[r2SCAN] orthorhombic LaPdIn (Pnma): ΔHf = -0.9 eV per atom
[r2SCAN] monoclinic ZnRhF₅ (C2/c): ΔHf = -2.1 eV per atom
[r2SCAN+rVV10] tetragonal RbLi₂PSe₄ (I4̄2m): ΔHf = -1.0 eV per atom
[r2SCAN] tetragonal ThV₄O₁₂ (I4₁/acd): ΔHf = -2.8 eV per atom
[r2SCAN] cubic Fr₂NaAsF₆ (Fm3̄m): ΔHf = -2.6 eV per atom
[r2SCAN] rhombohedral CaY₂Zn₉ (R3̄m): ΔHf = -0.3 eV per atom
[r2SCAN] ScCu (Pnma): ΔHf = -0.2 eV per atom
[r2SCAN+U+rVV10] tetragonal K₃Cu₂Br₇ (I4/mmm): ΔHf = -1.2 eV per atom